Computed values

We ran transition-state theory on r²SCAN+rVV10 (no better than guessing on published processes) on the initial uptake of tricarbonyl(2,3-dimethylbutadiene)ruthenium after the inhibitor acetic acid (100 Pa; a layer with a one-molecule gap in each cell wherever it stays, which leaves SiOCH with none) on bare Cu(111) vs. methylated a-SiO2 as a SiOCH model (2.8 nm⁻² Si-CH3, 1.4 nm⁻² OH) (precursor at 10 Pa) (remark: this method missed its lab check on sticking probabilities; first steps on ideal surfaces, not a film's selectivity; one patch of a glass that a learned potential made; the slab may have a lower form; this approach missed its lab check on selectivity; uptake on Cu(111) is rough; uptake on SiOCH may be too low) and found that its log10 of the ratio of the uptake rate on Cu(111) to that on SiOCH at 150 °C is -13.1.